Computed values

* monoclinic GdLa15O24 (space group No. 5): r2SCAN and HSE06 (remark: signs depend on the cell's orientation) piezoelectric polarisation per unit strain, e34 -0.04 C/m², piezoelectric polarisation per unit strain, e36 0.00 C/m²
* tetragonal Zr2La2O5Se2 (space group No. 139), at T = 600 K: r2SCAN κL along a 4.3 W/mK, κL,b 4.3 W/mK, lattice thermal conductivity along the c axis 1.6 W/mK
* tetragonal Mn2SrAs2 (space group No. 139), at T = 300 K: r2SCAN phonon frequency at 50% of cumulative κ_lat (grain size 100 nm) 69 cm-1, phonon frequency at 90% of cumulative κ_lat (grain size 100 nm) 196 cm-1
* tetragonal SnZrO4 (space group No. 88): r2SCAN (remark: has imaginary modes) frequency of the most unstable phonon mode -70 cm-1, highest lattice vibrational frequency 752 cm-1, highest zone-center longitudinal optical phonon frequency 743 cm-1